Within r2SCAN with HSE06 band edges, the point defect Ta_Hf in hafnon (HfO₄Si) (remark: this method missed its lab check) is found to have a highest thermodynamically stable charge state of 1 e and a lowest stable net charge of -1 e.
Within PBE0-D3(BJ), the gas-phase reaction Ti(C5Me5)(OMe)3 → Ti(C5Me5)(OMe)2 + OMe (remark: not checked against measurements) is found to have a DH_298 (bond dissociation enthalpy) of 335.4 kJ mol⁻¹ and a reaction entropy at 298 K and 1 bar of 182 J/(mol K).
Within harmonic transition-state theory on r2SCAN+rVV10//rev-vdW-DF2, decomposition of adsorbed Al(CH₂CHCH₂)(C₂H₅)₂ to adsorbed Al(C₂H₅)₂ and adsorbed CH₂CHCH₂ on Al/Co-terminated CoAl(110) (remark: the same calculation in rev-vdW-DF2 missed its lab check on barriers; the saddle has no imaginary mode on a rigid slab; the slab's lower magnetic state isn't used) is found to have a log10 of the reverse rate coefficient in s⁻¹ per surface site at 300 °C, for unit coverages of the reacting species of 9.5 and a reactive sticking coefficient at 300 °C (log10) of 0.0.
Within LDA on r2SCAN+rVV10 geometries, the Pb-site Ca dopant at a head-to-tail 90° domain wall on the (101) plane of tetragonal PbTiO₃ (charge 0, defect at (0, 0, 0) of the non-polar parent's cell, one defect per 89 Å² of wall) (remark: not checked against measurements) is found to have an Eb to the domain wall (positive if attractive) of 0.005 eV and an unsigned energy difference of the defect between the two domains of 0.005 eV.
aqueous [Co(C3H3N2)(H2O)5]²⁺ (octahedral, quintet, ligand bound by 1 ring N; ligand, in any protonation state: imidazole) was studied in B3LYP-D4/C-PCM with no outer waters (remark: a ligand is largely a radical, so the oxidation state is only formal), where its Co–N(ring) bond length equals 2.093 angstrom, its shortest Co–O(water) distance equals 2.124 angstrom and its Co–H2O bond length (max) equals 2.143 angstrom.
Ni3Si (Pm-3m) (0.2 at.% excess Si) was studied in r2SCAN + transition-state theory with r2SCAN vibrations (remark: this method missed its lab check on diffusion in compounds; uses lower magnetic states in which it wasn't relaxed), where its activation energy for net-transport (not tracer) diffusion of Ni at 300 °C equals 2.32 eV, its lg D of Ni at 100 °C, mass-transport diffusivity rather than tracer diffusivity, D in cm² s⁻¹ equals -32.7, its lg D of Ni at 300 °C, mass-transport diffusivity rather than tracer diffusivity, D in cm² s⁻¹ equals -21.8, its lg D of Ni at 400 °C, mass-transport diffusivity rather than tracer diffusivity, D in cm² s⁻¹ equals -18.8, its pre-exponential factor of the net-transport (not tracer) diffusion coefficient of Ni equals 0.04 cm²/s and its activation volume for net-transport (non-tracer) diffusion of Ni equals 0.86 atomic volumes.
antipolar orthorhombic (Pbca) ZrO2 with Ge on 6.25% of the cation sites (clamped to the polar phase's (111) plane at +1% biaxial strain, in its own lowest orientation, one quasi-random Zr30Ge2O64 cell) was studied in DFT (LDA) (remark: not checked against measurements), where its energy relative to the polar orthorhombic Pca2_1 film equals 23.2 meV per formula unit.
The point defect Rh_Ga in wurtzite GaN (P6₃mc, No. 186) (charge +2, no free-carrier scattering, 1e20 defects/cm³, averaged over directions) was studied in r2SCAN + T-matrix and Boltzmann transport (remark: this method missed its lab check on dopants that give free carriers; the defect's scattering is probably a little low), where its lattice thermal conductivity κL at 300 K for a boundary mean free path of 20 nm equals 15.9 W/(m K), its lattice thermal conductivity κL at 300 K for a boundary mean free path of 100 nm equals 34.1 W/(m K) and its lattice thermal conductivity κL at 300 K for a boundary mean free path of 1000 nm equals 67.9 W/(m K).